Computed values

We ran r2SCAN+rVV10 on a parallel bilayer of GaS on H-MoTe2 in AbA AbbA stacking (sites lettered from the bottom, anions in capitals, strained to a common lattice) (remark: not checked against measurements) and found that its energy relative to AbA BccB stacking is 71.52 meV per unit cell, its perpendicular distance between facing atomic planes of neighbouring layers is 4.042 Å and its dipole potential step (upper vacuum relative to lower vacuum) is 22.8 mV.